Simulation summary

B2GP-PLYP-D3(BJ)//ωB97X-D3(BJ) gives the gas-phase dissociation BMe2(SiMe3) → BMe2 + SiMe3 (remark: not checked against measurements) a bond dissociation energy at 0 K of 3.56 eV.
RPBE on r2SCAN geometries gives Be migration by the vacancy mechanism in RhSi (Pnma) (on Si's site, paired with a vacancy of Si, axes b < a < c) (remark: not checked against measurements) a solute-vacancy binding energy (positive if they attract) of 0.06 eV.
HSE gives niobium incorporated on the hafnium sublattice complexed with a fluorine interstitial defect (Nb_Hf–F_i) in baddeleyite-type HfO2 (charge +1, spin 1/2, about C1 symmetry, nucleus: O with 1 F at 2.09 Å, 3 Hf at 2.18 to 2.23 Å and 1 O at 2.23 Å, with the most spin) an isotropic ¹⁷O hyperfine coupling a of -64.8 MHz, an axial ¹⁷O hyperfine coupling b (A∥ = a + 2b) of -116 MHz, a quadrupole coupling eQVzz/h of ¹⁷O of -11.5 MHz, a field-gradient asymmetry η of 0.19, a net spin on the atom (in its Voronoi cell) of 0.720 electrons and a net s spin on the atom (in its PAW sphere) of 0.013 electrons.
RPBE on r2SCAN geometries predicts that W solute in HfC (Fm-3m, no. 225) (rich limits set by the pure elements or spontaneous vacancies, ignoring other compounds) (remark: the same calculation in r2SCAN missed its lab check; this route is in doubt) has an equilibrium activation energy of diffusion by Hf vacancies, from its most stable site (Hf-rich) of 12.44 eV and an equilibrium activation energy of diffusion by Hf vacancies, from its most stable site (C-rich) of 11.32 eV.
HSE06 on r2SCAN geometries gives an O atom (bonded to 4 In; 3.55 Å from the defect) at interstitial H (charge -1; as a hydroxyl; nearest metals In at 2.3 Å, In at 2.7 Å, In at 2.7 Å, In at 2.8 Å and In at 3.1 Å) in In2O3 (amorphous) (remark: such values missed their lab check; a learned potential made the glass; it may ionize in a larger cell; metals trap two of the electrons, and in HSE06 such forms are almost never as stable as charge +1; includes a lasting rearrangement of the glass) a quadrupole coupling C_Q of ¹⁷O of -2.48 MHz.
HSE gives platinum incorporated on the magnesium sublattice (Pt_Mg) in MgO (Fm-3m, no. 225) (net spin 1 μB at charge -1 and 0 μB at charge -2) (remark: such values missed their lab check) a relaxation energy (charge -1, from the geometry of charge -2) of 2.38 eV and a relaxation energy (charge -2, from the geometry of charge -1) of 1.98 eV.
PBE0-D3(BJ) on r2SCAN+rVV10 geometries gives the reaction Hf-O + H2 → Hf-H + H-O of one molecule with one Hf-O bond in amorphous phase of HfAl2O5 (at one 2.07 Å bond picked for a low product, with the attacked Hf bonded to 7 O, and the leaving O to 2 Al and 1 Hf at angles of 103° and 104° to the bond) (remark: a learned potential made the glass; the attacked bond doesn't fully break; a higher saddle may lie on the way) a calculated gap of the cell at Γ (at the transition state) of 5.80 eV.
r²SCAN predicts that a near-interface V_N in a pseudomorphic Al0.25Ga0.75N/GaN(0001) heterostructure (6.0 Å into the Al0.25Ga0.75N from interface 1, the Ga face, (0001), of GaN against Al0.25Ga0.75N, total charge +1, reaction: the N vacancy + H2 → 2 H on its cations) (remark: one path at one site in one model; the H2 is bound to the site; only H's modes are counted; not checked against measurements) has a zero-point correction to the forward barrier (with hydrogen) of -0.119 eV, a zero-point correction to the forward barrier (with deuterium) of -0.084 eV, a zero-point correction to the reverse barrier (with hydrogen) of -0.053 eV, a zero-point correction to the reverse barrier (with deuterium) of -0.038 eV, a zero-point correction to the reaction energy (with hydrogen) of -0.066 eV and a zero-point correction to the reaction energy (with deuterium) of -0.047 eV.
RPBE//rev-vdW-DF2 gives Ir(hfac)(CO)2 adsorbed on Ir(111) precovered with 4.3 C2H5 per nm² (1.61 nm² cell, hfac: hexafluoroacetylacetonate) (remark: the same calculation in rev-vdW-DF2 missed its lab check on clean surfaces) an adsorption energy (negative if bound) of 1.36 eV and a change in adsorption energy from the clean surface (positive if weaker) of 1.43 eV.
HSE06 ΔSCF on r2SCAN+rVV10 geometries gives a Zr atom (in C9H24N3Zr; bonded to 3 N, and to 2 N of the surface) of the adsorbed product of the step N-H* + Zr(NEtMe)4 → N-Zr(NEtMe)3* + HNEtMe on β-Si3N4(0001) with 6.0 NH2 and 6.0 NH per nm² (coverage 0.67 per nm²) (remark: not checked against measurements; the product may have lower forms; less sure for a transition metal in a compound) a core-level Zr 3d5/2 binding-energy shift (relative to Zr bonded to 4 N in gaseous Zr(NEtMe)4) of -0.86 eV.
r2SCAN+rVV10 predicts that the band of the Si-O stretch of OH bonded to Ru and Si (mixed with the C-C stretch of CH2 bonded to two C; 2 modes per cell) at the reacting site after the step Ru(chd)(CO)3 → Ru(chd)(CO)2* + CO (chd = 1,3-cyclohexadiene) on (101)-oriented alpha-cristobalite SiO2 with 4.9 Q3 Si-OH surface sites per nm² (1.6 nm² cell) (remark: the product may have lower forms) has a mean length of the stretching bonds of 1.649 Å, a Cartesian force constant between the bond's two atoms (along the bond) of 22.9 eV/Å² and a share of the named motion in the band of 41 %.
RPBE//rev-vdW-DF2 predicts that bond cleavage in adsorbed CHOH yielding HCO* + H* on the Mo/Si termination of tetragonal MoSi2(110) has an activation barrier from the adsorbed reactant of 0.48 eV.